First-principles data

According to r²SCAN+rVV10, C10H24ClGaN2O2 (P-1) has a Vzz(Ga) of -6.05 ×10²¹ V/m², a (Vxx − Vyy)/Vzz at the Ga site of 0.78, a Ga quadrupolar coupling magnitude of 25.0 MHz, a highest Ga NQR frequency of 13.7 MHz, a Vzz(Cl) of 14.9 ×10²¹ V/m² and a (Vxx − Vyy)/Vzz at the Cl site of 0.17.
At the r2SCAN level, NiCr3B6 (Amm2, #38) shows a Vzz(Ni) of 3.67 ×10²¹ V/m², a (Vxx − Vyy)/Vzz at the Ni site of 0.23, a Ni quadrupolar coupling magnitude of 14.4 MHz and a highest Ni NQR frequency of 7.26 MHz.
At the r2SCAN level, Ti4NbZn3 (Pmmm) shows a Vzz(Nb) of 4.72 ×10²¹ V/m², a (Vxx − Vyy)/Vzz at the Nb site of 0.93, a Nb quadrupolar coupling magnitude of 36.5 MHz and a highest Nb NQR frequency of 5.64 MHz.
According to r²SCAN+rVV10, K2CuNbSe4 (Fddd) has a Vzz(K) of 0.52 ×10²¹ V/m², a (Vxx − Vyy)/Vzz at the K site of 0.62, a K quadrupolar coupling magnitude of 0.760 MHz, a highest K NQR frequency of 0.404 MHz, a Vzz(Cu) of -1.37 ×10²¹ V/m² and a (Vxx − Vyy)/Vzz at the Cu site of 0.51.
According to r²SCAN+U, OsNiNa2O6 (P2_1/c, #14) has a Vzz(Na) of -0.59 ×10²¹ V/m², a (Vxx − Vyy)/Vzz at the Na site of 0.63, a Na quadrupolar coupling magnitude of 1.49 MHz, a highest Na NQR frequency of 0.791 MHz, a Vzz(Ni) of 0.33 ×10²¹ V/m² and a (Vxx − Vyy)/Vzz at the Ni site of 0.63.
According to r²SCAN+rVV10, NpMnBa3S6 (R-3c, #167) has a Vzz(Ba) of 4.93 ×10²¹ V/m², a (Vxx − Vyy)/Vzz at the Ba site of 0.09, a Ba quadrupolar coupling magnitude of 28.2 MHz, a highest Ba NQR frequency of 14.1 MHz, a Vzz(Mn) of -0.29 ×10²¹ V/m² and a (Vxx − Vyy)/Vzz at the Mn site of 0.02.
At the r²SCAN+U level, In2CoTeO8 (Cmmm, #65) shows a Vzz(Co) of 11.5 ×10²¹ V/m², a (Vxx − Vyy)/Vzz at the Co site of 0.65, a Co quadrupolar coupling magnitude of 116 MHz, a highest Co NQR frequency of 23.8 MHz, a Vzz(In) of 3.12 ×10²¹ V/m² and a (Vxx − Vyy)/Vzz at the In site of 0.38.
At the r2SCAN level, Cr3NiAg2Se8 (R-3m, #166) shows a Vzz(Ag) of -0.79 ×10²¹ V/m², a (Vxx − Vyy)/Vzz at the Ag site of 0.00, a Vzz(Ni) of 0.09 ×10²¹ V/m², a (Vxx − Vyy)/Vzz at the Ni site of 0.00, a Ni quadrupolar coupling magnitude of 0.356 MHz and a highest Ni NQR frequency of 0.178 MHz.
According to r²SCAN+rVV10, Ag2YCl5 (C2/c, #15) has a Vzz(Ag) of 3.12 ×10²¹ V/m², a (Vxx − Vyy)/Vzz at the Ag site of 0.98, a Vzz(Y) of 4.66 ×10²¹ V/m² and a (Vxx − Vyy)/Vzz at the Y site of 0.84.
At the r²SCAN+rVV10 level, YTbK2Te4 (P2/m, #10) shows a Vzz(Y) of 0.039 ×10²¹ V/m² and a (Vxx − Vyy)/Vzz at the Y site of 0.34.
At the r2SCAN level, GdFeC2 (Amm2) shows a Vzz(C) of 2.08 ×10²¹ V/m² and a (Vxx − Vyy)/Vzz at the C site of 0.66.
According to r2SCAN, CaPd2Zn2 (I4/mmm) has a Vzz(Ca) of -1.63 ×10²¹ V/m², a (Vxx − Vyy)/Vzz at the Ca site of 0.00, a Ca quadrupolar coupling magnitude of 1.61 MHz, a highest Ca NQR frequency of 0.345 MHz, a Vzz(Pd) of 6.32 ×10²¹ V/m² and a (Vxx − Vyy)/Vzz at the Pd site of 0.00.